LiLuO2 in R-3m
functional: PBEsol
volume: 11.4 Å³/atom

Mg3Si in P63/m
functional: PET-OMat-S (machine-learned potential)
volume: 20.8 Å³/atom

Zr2NTe in P4/mmm
functional: SevenNet-0 (machine-learned potential)
volume: 19.2 Å³/atom

In2GaAlO6 in P-6m2
functional: PBEsol+D3
volume: 11.3 Å³/atom